Computed values

Crystal	Symmetry	Theory	Result
PmSmTb2N4	P2/m	r2SCAN meta-GGA	nearest-neighbour Tb–N distance 2.48 Å; nearest-neighbour Sm–N distance 2.52 Å; nearest-neighbour Pm–N distance 2.53 Å
zinc manganite	I4_1/a	r²SCAN+U	nearest-neighbour Mn–O distance 1.91 Å; nearest-neighbour Zn–O distance 1.98 Å
BaGa2Al2	I4/mmm	r2SCAN meta-GGA	minimum Ga–Ga interatomic distance 2.65 Å; nearest-neighbour Ga–Al distance 2.68 Å; nearest-neighbour Ba–Ga distance 3.45 Å
Sr5Rh14B10	Fmmm	r2SCAN meta-GGA	nearest-neighbour Rh–B distance 2.14 Å; nearest-neighbour Sr–B distance 3.00 Å; minimum Sr–Sr interatomic distance 3.01 Å
Ca5Au2Ga	I4/mcm	r2SCAN meta-GGA	minimum Au–Au interatomic distance 2.85 Å; nearest-neighbour Ca–Au distance 3.06 Å; nearest-neighbour Ca–Ga distance 3.31 Å
C22H19CuN3O5S	P1	r²SCAN+rVV10	nearest-neighbour H–O distance 1.00 Å; nearest-neighbour H–C distance 1.08 Å; nearest-neighbour C–O distance 1.24 Å; nearest-neighbour N–C distance 1.32 Å; minimum C–C interatomic distance 1.36 Å; nearest-neighbour O–S distance 1.45 Å
Rb2Cd2(SO4)3	P213	r2SCAN meta-GGA	nearest-neighbour S–O distance 1.47 Å; nearest-neighbour Cd–O distance 2.25 Å; nearest-neighbour Rb–O distance 3.00 Å
MgVSiO5	P1	r²SCAN+U	nearest-neighbour Si–O distance 1.62 Å; nearest-neighbour V–O distance 1.69 Å; nearest-neighbour Mg–O distance 2.01 Å
AgSc(SeO3)2	Pnma	r2SCAN meta-GGA	nearest-neighbour Se–O distance 1.69 Å; nearest-neighbour Sc–O distance 2.06 Å; nearest-neighbour Ag–O distance 2.56 Å
Sr2CuGeSi2	Fmmm	r2SCAN meta-GGA	nearest-neighbour Cu–Si distance 2.32 Å; nearest-neighbour Cu–Ge distance 2.42 Å; nearest-neighbour Sr–Ge distance 3.32 Å
phosphorus pentasulfide	C2/c	r²SCAN+rVV10	nearest-neighbour P–S distance 1.91 Å
Bi2MgSe4	Fd-3m	r²SCAN+rVV10	nearest-neighbour Mg–Se distance 2.59 Å; nearest-neighbour Bi–Se distance 2.93 Å